According to r²SCAN, KCrSe2 in Fd-3m has a ΔE$_f$ of -1.04 eV per atom.
According to r²SCAN, Ta$_2$RhIrSn$_2$ in No. 122 has a ΔE$_f$ of -0.57 eV per atom.
According to r²SCAN, Li$_5$Sn in No. 191 has a ΔE$_f$ of -0.31 eV per atom.
At the rev-vdW-DF2 level, CuSn$_2$P$_2$ in No. 166 shows a ΔE$_f$ of 0.04 eV per atom.
According to r²SCAN, YPd$_2$Si in No. 62 has a ΔE$_f$ of -1.00 eV per atom.
In the lab, NH4H2PO2 (Cmme) shows a formation enthalpy of -180 kcal/mol, or -0.7806 eV/atom (298 K). According to r²SCAN+D4, NH$_4$H$_2$PO$_2$ in No. 67 has a ΔE$_f$ of -0.86 eV per atom.
According to r²SCAN, Ca$_2$AlOsO$_6$ in No. 14 has a ΔE$_f$ of -2.63 eV per atom.
At the r²SCAN+U level, KAgTiF$_7$ in No. 4 shows a ΔE$_f$ of -2.88 eV per atom.